Calculated properties

Zn3CdO4 (space group Pmmm) | LDA (VWN) | D(E) averaged from about 0.2 eV below to about 0.2 eV above EF 0.040 states/eV per atom
RuNi2Cu (space group P-6m2), -2.25% uniaxial strain along [1-100] | hybrid DFT (HSE06) | D(E) averaged from about 0.2 eV below to about 0.2 eV above EF 0.628 states/eV per atom | average Fermi velocity 5.006 10⁵ m/s
Sr2Au3Ge (space group R-3m), -1.5% biaxial strain in the (0001) plane | hybrid DFT (HSE06) | D(E) averaged from about 0.2 eV below to about 0.2 eV above EF 0.408 states/eV per atom | strain-induced change in total energy 2.294 meV atom⁻¹ | mean in-plane stress σ∥ (positive = tensile) -0.977 GPa
HfZrSi2 (space group Amm2) | DFT (r2SCAN) | D(E) averaged from about 0.2 eV below to about 0.2 eV above EF 0.243 states/eV per atom | average Fermi velocity 5.175 10⁵ m/s | free-carrier plasma energy averaged over all directions 3.683 eV | orientation-averaged ρλ product 23.95 10⁻¹⁶ Ω m²
Lu2SnN (space group R-3m) | DFT-LDA | D(E) averaged from about 0.2 eV below to about 0.2 eV above EF 0.245 states/eV per atom | average Fermi velocity 6.815 10⁵ m/s
CaTi2Ir2 (space group I4/mmm) | DFT (r2SCAN) | D(E) averaged from about 0.2 eV below to about 0.2 eV above EF 0.789 states/eV per atom
TaMo6 (space group R-3m), +1% biaxial strain in the (0001) plane | hybrid DFT (HSE06) | D(E) averaged from about 0.2 eV below to about 0.2 eV above EF 0.342 states/eV per atom | strain-induced change in total energy 4.329 meV atom⁻¹ | mean in-plane stress σ∥ (positive = tensile) 4.344 GPa
V2Pt3Zn (space group P4/mmm), -1.5% uniaxial strain along [001] | r2SCAN+SOC | D(E) averaged from about 0.2 eV below to about 0.2 eV above EF 0.584 states/eV per atom | strain-induced change in total energy 2.610 meV atom⁻¹ | tension-positive uniaxial stress -3.873 GPa
IrRh2Zn (space group Cmmm) | SCAN+rVV10 | D(E) averaged from about 0.2 eV below to about 0.2 eV above EF 0.787 states/eV per atom | average Fermi velocity 4.750 10⁵ m/s
HfWC (space group P31m) | r2SCAN+SOC | D(E) averaged from about 0.2 eV below to about 0.2 eV above EF 0.386 states/eV per atom
PbInN (space group P4/nmm) | optB86b-vdW | D(E) averaged from about 0.2 eV below to about 0.2 eV above EF 0.371 states/eV per atom
MgCuNiAl (space group F-43m), on the lattice of MgPtNiAl | DFT (PBEsol) | D(E) averaged from about 0.2 eV below to about 0.2 eV above EF 0.371 states/eV per atom | average Fermi velocity 8.452 10⁵ m/s | maximum atom-resolved spin moment 0.000 μB | free-carrier plasma energy averaged over all directions 7.251 eV | orientation-averaged ρλ product 8.144 10⁻¹⁶ Ω m²